First-principles data

When one impact of a neutral 5 eV H atom on rearranged form of amorphous Al2O3 with F (incident along the normal, on a line that passes 1.32 Å from F 0.7 Å above the top and 1.45 Å from Al 0.5 Å below the top, slab at 0 K, depths below the host's highest atom, negative above it) is calculated with r2SCAN molecular dynamics (remark: one trajectory, not a mean; a learned potential made the glass), the projectile dNN (t = 13.6 fs) is 0.97 angstrom, the projectile dNN (t = 14.8 fs) is 0.90 angstrom, the projectile dNN (t = 19.1 fs) is 1.61 angstrom, the projectile dNN (t = 23.7 fs) is 1.82 angstrom, the projectile dNN (t = 32.5 fs) is 1.49 angstrom and the projectile dNN (t = 37.2 fs) is 2.66 angstrom. We ran r2SCAN molecular dynamics on one impact of a neutral 25 eV Ar atom on adsorbate-free Al(100) (perpendicular incidence, nominal impact point 0.1 Å from the topmost Al, incidence axis 0.10 Å from Al in the top layer and 1.90 Å from Al 2.1 Å below that layer, Ts = 0 K, depth zero at the host's topmost atom and increasing into the bulk) (remark: one trajectory, not a mean) and found that its projectile dNN (t = 1.2 fs) is 3.87 angstrom, its projectile dNN (t = 7.1 fs) is 3.22 angstrom, its projectile dNN (t = 13 fs) is 2.58 angstrom, its projectile dNN (t = 19.1 fs) is 1.95 angstrom, its projectile dNN (t = 26 fs) is 1.51 angstrom and its projectile dNN (t = 27.5 fs) is 1.53 angstrom. We ran r2SCAN molecular dynamics on one impact of a neutral 35 eV Ar atom on clean (100) surface of TiN (along the surface normal, aimed 0.1 Å off the outermost atom (N), line of flight 0.10 Å from N at the top and 0.10 Å from Ti 2.2 Å down from the top, substrate at 0 K, depths positive below the host's highest atom, negative above) (remark: one trajectory, not a mean) and found that its projectile dNN (t = 1 fs) is 3.57 angstrom, its projectile dNN (t = 6 fs) is 2.92 angstrom, its projectile dNN (t = 11 fs) is 2.29 angstrom, its projectile dNN (t = 16.3 fs) is 1.73 angstrom, its projectile dNN (t = 22.6 fs) is 1.50 angstrom and its projectile dNN (t = 25.4 fs) is 1.56 angstrom. When one impact of a neutral 25 eV Ar atom on hydroxylated α-cristobalite SiO₂(101) surface (4.9 ≡Si–OH per nm²) with HCl added at 4.9 per nm² (incident along the surface normal, on a trajectory passing 1.69 Å from the H atom 0.7 Å above the top and 1.79 Å from the O atom at the top, substrate at 0 K, depth measured down from the topmost host atom, negative above it) is calculated with r2SCAN molecular dynamics (remark: one trajectory, not a mean), the projectile dNN (t = 1.2 fs) is 3.70 angstrom, the projectile dNN (t = 7.1 fs) is 3.28 angstrom, the projectile dNN (t = 13 fs) is 2.96 angstrom, the projectile dNN (t = 18.9 fs) is 2.75 angstrom, the projectile dNN (t = 24.9 fs) is 2.32 angstrom and the projectile dNN (t = 30.9 fs) is 2.04 angstrom. When one impact of a neutral 25 eV Ar atom on unsupported monolayer graphene (incidence: normal, impact parameters: 0.76 Å and 0.86 Å (two first-layer C atoms), slab temperature: 0 K, depth origin: topmost host atom, positive downward) is calculated with r2SCAN molecular dynamics (remark: one trajectory, not a mean), the projectile dNN (t = 74.2 fs) is 3.13 angstrom and the projectile dNN (t = 99.3 fs) is 3.50 angstrom. We ran r2SCAN molecular dynamics on one impact of a neutral 50 eV Ar atom on fluorinated m-HfO₂(1̄11) (18.3 F/nm²) (perpendicular impact 0.1 Å from the topmost atom (F), trajectory 0.08 Å from F at +1.8 Å relative to the top and 0.69 Å from Hf at the top, substrate T = 0 K, depth referenced to the highest host atom, negative values above it) (remark: one trajectory, not a mean) and found that its projectile dNN (t = 0.8 fs) is 3.22 angstrom, its projectile dNN (t = 5 fs) is 2.57 angstrom, its projectile dNN (t = 9.2 fs) is 1.93 angstrom, its projectile dNN (t = 13.7 fs) is 1.40 angstrom, its projectile dNN (t = 17.1 fs) is 1.30 angstrom and its projectile dNN (t = 22.4 fs) is 1.54 angstrom. When one impact of a neutral 25 eV N atom on pristine Si(100) in the p(2×2) asymmetric-dimer structure (0° off-normal, 0 K slab, initial line of flight 1.79 Å from Si in the top layer and 0.84 Å from Si at z = 1.4 Å, depth z positive into the slab from the outermost host atom) is calculated with r2SCAN molecular dynamics (remark: one trajectory, not a mean), the projectile dNN (t = 0.5 fs) is 3.46 angstrom, the projectile dNN (t = 3.9 fs) is 2.94 angstrom, the projectile dNN (t = 7.3 fs) is 2.46 angstrom, the projectile dNN (t = 10.6 fs) is 2.07 angstrom, the projectile dNN (t = 13.9 fs) is 1.78 angstrom and the projectile dNN (t = 17.1 fs) is 1.49 angstrom. When one impact of a neutral 25 eV Ne atom on reconstructed β-Si₃N₄(0001) without any termination (normal incidence, aimed 0.1 Å from the highest Si atom, along a line passing 0.10 Å from Si 0.6 Å below the top and 1.66 Å from N at the top, slab at 0 K, depths measured down from the host's highest atom, negative above it) is calculated with r2SCAN molecular dynamics (remark: one trajectory, not a mean), the projectile dNN (t = 35.7 fs) is 2.54 angstrom, the projectile dNN (t = 45.1 fs) is 3.03 angstrom and the projectile dNN (t = 54.4 fs) is 3.52 angstrom. We ran r2SCAN molecular dynamics on one impact of a neutral 25 eV He atom on adsorbate-free W(100) (0° off-normal, 0 K slab, initial line of flight 0.93 Å from W in the top layer and 1.44 Å from W at z = 1.5 Å, depth z positive into the slab from the outermost host atom) (remark: one trajectory, not a mean) and found that its projectile dNN (t = 415.6 fs) is 1.67 angstrom. When one impact of a neutral 15 eV Ar atom on bare GaN(10-10) (incident along the normal, aimed at a point 0.1 Å from the middle of the widest gap between the top atoms, on a line that passes 1.64 Å from N at the top and 1.73 Å from Ga 0.3 Å below the top, slab at 0 K, depths below the host's highest atom, negative above it) is calculated with r2SCAN molecular dynamics (remark: one trajectory, not a mean), the projectile dNN (t = 64.4 fs) is 2.40 angstrom, the projectile dNN (t = 84 fs) is 2.70 angstrom, the projectile dNN (t = 98.1 fs) is 3.14 angstrom, the projectile dNN (t = 112.1 fs) is 3.37 angstrom and the projectile dNN (t = 126.1 fs) is 3.65 angstrom. We ran r2SCAN molecular dynamics on one impact of a neutral 75 eV Ar atom on adsorbate-free Ru(0001) (normal incidence, aimed 0.1 Å from the center of the widest gap in the top layer, impact parameters 1.46 and 1.58 Å to two top-layer Ru atoms, slab temperature 0 K, depth measured from the topmost host atom (negative above it)) (remark: one trajectory, not a mean) and found that its projectile dNN (t = 112.4 fs) is 4.16 angstrom. When one impact of a neutral 50 eV Ar atom on bare Cu(111) (incident at 55° from the normal, on a line that passes 1.26 Å from Cu at the top and 0.38 Å from Cu at the top, slab at 0 K, depths below the host's highest atom, negative above it) is calculated with r2SCAN molecular dynamics (remark: one trajectory, not a mean), the projectile dNN (t = 0.8 fs) is 3.99 angstrom, the projectile dNN (t = 5 fs) is 3.55 angstrom, the projectile dNN (t = 9.2 fs) is 3.18 angstrom, the projectile dNN (t = 13.4 fs) is 2.90 angstrom, the projectile dNN (t = 17.6 fs) is 2.63 angstrom and the projectile dNN (t = 21.8 fs) is 2.09 angstrom. When one impact of a neutral 25 eV H atom on two-dimensional WSe₂ monolayer (at normal incidence, aiming point 0.1 Å from the highest-lying W atom, impact line 1.84 Å from a top Se and 1.87 Å from another top Se, slab temperature 0 K, depths taken below the host's highest atom, negative above it) is calculated with r2SCAN molecular dynamics (remark: one trajectory, not a mean), the projectile dNN (t = 5.4 fs) is 0.82 angstrom, the projectile dNN (t = 6.5 fs) is 1.23 angstrom, the projectile dNN (t = 7.4 fs) is 1.67 angstrom, the projectile dNN (t = 8.3 fs) is 1.76 angstrom, the projectile dNN (t = 10.2 fs) is 2.47 angstrom and the projectile dNN (t = 11.1 fs) is 2.96 angstrom.